{"compound": "O_i in the W(110)/a-SiO2/W(110) stack with 1.8 excess O per nm²", "system": "electrode side of interface 1, 3.6 Å from the interface, 8.8×10¹³ /cm²", "method": "DFT (r2SCAN)", "remark": "one site in one model", "length of the shortest bond formed by the O atom, with W [angstrom]": 1.96, "qB(O), the net Bader charge [e]": -1.31}